DFT results

| Formula | Space group | Method | Remark | Excess enthalpy over a mechanical mixture of P-4c2 Ru<sub>2</sub>Si<sub>3</sub> and P-4c2 Ni<sub>2</sub>Si<sub>3</sub> [meV per atom] |
|---|---|---|---|---|
| NiRu<sub>7</sub>Si<sub>12</sub> | C222 | DFT (PBEsol) | doubtful: the cell and its end members may not have kept one structure | 26.41 |